DFT results

| formula | case | method | remark | result |
|---|---|---|---|---|
| coherent, periodic multilayer of rock-salt-type SrO and BaO with layers parallel to (001) | alternating 1 and 1 cation layers, stress-free, space group P4/mmm | r2SCAN+rVV10 | not checked against measurements; its symmetry isn't settled | mean bond distance around Sr 2.676 Å; minimum Sr bond distance d_min 2.674 Å; effective coordination number of Sr 6; largest deviation of Sr from its ideal lattice site 0.00 Å; mean bond distance around Ba 2.676 Å; minimum Ba bond distance d_min 2.674 Å |
| periodic (001) heterostructure of alternating SrTiO3 and CaHfO3 perovskite layers | Pc phase at zero stress, repeating sequence of 1 and 1 cation layers | r2SCAN+rVV10 | not checked against measurements | mean bond distance around Sr 2.648 Å; minimum Sr bond distance d_min 2.449 Å; effective coordination number of Sr 8.4; largest deviation of Sr from its ideal lattice site 0.14 Å; mean bond distance around Ca 2.508 Å; minimum Ca bond distance d_min 2.375 Å |
| 8-formula-unit SrTiO3 perovskite supercell with 7 Sn substituted for Ti | one SQS supercell relaxed to zero stress, P-1 symmetry | r2SCAN+rVV10 | not checked against measurements | mean bond distance around Sr 2.689 Å; minimum Sr bond distance d_min 2.495 Å; effective coordination number of Sr 8.8; largest deviation of Sr from its ideal lattice site 0.16 Å; mean bond distance around Sn 2.052 Å; minimum Sn bond distance d_min 2.039 Å |
| RP Sr4Hf3O10 | relaxed to zero stress, P21/c symmetry | r2SCAN+rVV10 | not checked against measurements; the Ruddlesden-Popper cell can't hold tilts that may lower it | mean bond distance around Sr 2.655 Å; minimum Sr bond distance d_min 2.428 Å; effective coordination number of Sr 7.4; largest deviation of Sr from its ideal lattice site 0.16 Å; mean bond distance around Hf 2.076 Å; minimum Hf bond distance d_min 2.063 Å |
| perovskite SrTiO3 with 1 La for Sr and 1 Al for Ti in 4 formula units | lowest arrangement found, (001) film at -2% biaxial strain, space group P2 | r2SCAN+rVV10 | not checked against measurements; for one orientation of the dopants | mean bond distance around Sr 2.681 Å; minimum Sr bond distance d_min 2.568 Å; effective coordination number of Sr 11.0; largest deviation of Sr from its ideal lattice site 0.09 Å; mean bond distance around La 2.640 Å; minimum La bond distance d_min 2.525 Å |
| perovskite (SrHfO3)_8 cell with 1 H inserted interstitially and Ga occupying 1 of the Hf positions | energetically preferred among sampled configurations, mechanically free, P1 structure | r2SCAN+rVV10 | not checked against measurements | mean bond distance around Sr 2.688 Å; minimum Sr bond distance d_min 2.482 Å; effective coordination number of Sr 8.4; largest deviation of Sr from its ideal lattice site 0.26 Å; mean bond distance around Hf 2.074 Å; minimum Hf bond distance d_min 1.987 Å |
| periodic (001) heterostructure of alternating SrTiO3 and BaTiO3 perovskite layers | 2 and 2 cation planes in turn, stress-free, space group Cm | r2SCAN+rVV10 | not checked against measurements | mean bond distance around Sr 2.761 Å; minimum Sr bond distance d_min 2.669 Å; effective coordination number of Sr 11.8; largest deviation of Sr from its ideal lattice site 0.13 Å; mean bond distance around Ba 2.817 Å; minimum Ba bond distance d_min 2.757 Å |
| a (111) superlattice of perovskite SrTiO3 and LaAlO3 | 2 and 2 cation planes in turn, stress-free, space group R3 | r2SCAN+rVV10 | not checked against measurements; functionals give different space groups | mean bond distance around Sr 2.716 Å; minimum Sr bond distance d_min 2.583 Å; effective coordination number of Sr 11.5; largest deviation of Sr from its ideal lattice site 0.07 Å; mean bond distance around La 2.660 Å; minimum La bond distance d_min 2.536 Å |